Calculated properties

- splitting of surface-bound AlH into adsorbed aluminum and hydrogen atoms on Mo(110): optB88-vdW//rev-vdW-DF2 (remark: the same calculation in rev-vdW-DF2 missed its lab check) activation energy (E_a) relative to the adsorbed reactant state 0.15 eV
- dissociation of IrClBr3⁻ into IrClBr2 and Br⁻ in the gas phase: ωB97M-V//ωB97X-D3(BJ) (remark: not checked against measurements) 0 K dissociation energy 3.03 eV
- gas-phase reaction Si(CH3)3(N(C(CH3)(NCH3))(CH3)) → Si(CH2)(CH3)(N(C(CH3)(NCH3))(CH3)) + CH4: r2SCAN-D4//PBE0-D3(BJ) (remark: not checked against measurements) Δ_rH(298 K) 166.0 kJ mol⁻¹
- methylated amorphous SiO2 as a model for SiOCH, with 2.8 Si–CH3 nm⁻² and 1.4 OH nm⁻², reaction [C4H10O3Si]H* + Ru(EtCp)2 → [C4H10O3Si]Ru(EtCp)* + EtCpH (Ru(EtCp)2 = bis(ethylcyclopentadienyl)ruthenium) at a full inhibitor layer of butyltrihydroxysilane (bound by Si(nBu)(OH)3 → SiC4H11O3* + H*; 2.8 per nm²), supercell area 1.45 nm², p_gas = 10 Pa: transition-state theory on ωB97M-V//r2SCAN+rVV10 (remark: not checked against measurements; one patch of a glass that a learned potential made; the slab may have a lower form; with estimated vibrations) Arrhenius E_a of the reaction from the adsorbed state at 250 °C 2.60 eV, log10 of the forward rate constant from the adsorbed state (s⁻¹) at 250 °C -11.9, base-10 logarithm of the reverse rate coefficient in s⁻¹ at 250 °C 4.4, Arrhenius activation energy of the gaseous product's desorption step, 250 °C 1.26 eV, log10 k_des (k_des in s⁻¹) for the gaseous product at 250 °C 7.1, decadic logarithm of the reaction probability per incident molecule at 250 °C -22.5
- a free-standing (101) film of 3 cation layers cut from tetragonal (P42/nmc) Hf0.5Zr0.5O2, indexed on a 3.6 × 3.6 × 5.2 Å cell, Hf and Zr in alternate planes, with 4 × (O replaced by 2 F) on each face per 45 Å² cell: r2SCAN+rVV10 (remark: not checked against measurements; the film left that phase as it relaxed, and what it became depends on the search; the phase may yet survive in DFT) separation of cation layers 1 and 2 (layer 1 at the face with the higher vacuum level) 3.095 Å, separation of cation layers 2 and 3 (layer 1 at the face with the higher vacuum level) 3.133 Å
- aqueous conversion of [Hf(C4H3O6)(OH)2(H2O)]⁻ (distorted octahedral, singlet, ligand bound by 1 alcohol O and 2 carboxyl O, protonated at alcohol O) to [Hf(C4H4O6)(OH)3]⁻ (octahedral, singlet, ligand bound by 1 alcohol OH and 2 carboxyl O, protonated at alcohol O and coordinated alcohol O), balanced by liquid water; ligand, in any protonation state: L-tartrate: ωB97M-V/SMD//B3LYP-D4 with no outer waters (remark: not checked against measurements) standard Gibbs energy difference (products − reactants) at 25 °C 4.9 kJ mol⁻¹
- oxygen vacancy in amorphous In–Ga–Zn–O (In:Ga:Zn = 3:2:1), simulation cell of 174 atoms, sample ID 1: HISS + transition-state theory with r2SCAN prefactors (remark: a learned potential made the glass; not checked against measurements; the highest saddle's energy is only estimated) E_a(D) of the defect (q = +2, 100–400 °C) 1.85 eV, log D_0 (base 10, D_0 in cm²/s) from the Arrhenius relation D = D_0 exp(-E_a/kT), q = +2, 100 to 400 °C 0.0
- the gas-phase dissociative ionization e⁻ + SbH2(OMe) → SbH2 + OCH3⁺ (rearranged) + 2 e⁻: CCSD(T)//ωB97X-D3(BJ) (remark: not checked against measurements) thermochemical reaction threshold ΔE(0 K) 9.93 eV
- Si3N4(0001) (β phase, NH2: 6.0 nm⁻², NH: 6.0 nm⁻²), Cl atom (bonded to Al; accepting 2 H bonds from N) of intact adsorbed AlMe2Cl, surface concentration Γ = 0.67 nm⁻²: HSE06 ΔSCF on r2SCAN+rVV10 geometries (remark: not checked against measurements) core-level Cl 2p3/2 binding-energy shift (relative to Cl bonded to Al in gaseous AlMe2Cl) -2.77 eV
- WSe2 (5 layers, AbA BcB CaC AbA BcB stacking order), stacking listed bottom to top, anions in uppercase: DFT (LDA) (remark: not checked against measurements; the LDA lacks long-range dispersion) interlayer binding energy per unit area per interface 12.45 meV/Å²
- indium zinc oxide (amorphous, 1 In per 1 Zn), Zn atom (bonded to 5 O; 3.85 Å from the defect) at an O vacancy holding one H (charge +1; as H on metal; the missing O was bonded to 1 In and 3 Zn; nearest metals Zn at 1.9 Å, In at 1.9 Å, Zn at 2.1 Å, Zn at 2.6 Å and Zn at 3.3 Å): DFT (r2SCAN) (remark: not checked against measurements; a learned potential made the glass; without the cell's charged background, about 0.2 eV higher per unit of positive charge; with the core hole its sign may differ) Zn 1s BE shift (initial state only) vs. mean Zn BE of the defect-free film -0.29 eV, ΔE_B(Zn 1s, initial state) with respect to the same site in the defect-free cell 0.09 eV
- a shorted capacitor of wurtzite AlN (0001) between MoSi2(110) electrodes, 8 cation planes thick, tetragonal MoSi2 strained to fit the film, abrupt single-domain model: LDA on r2SCAN+rVV10 geometries (remark: not checked against measurements; an electrode reconstructed) E_z in the film (+z along the out-of-plane polarization) -0.4 MV/cm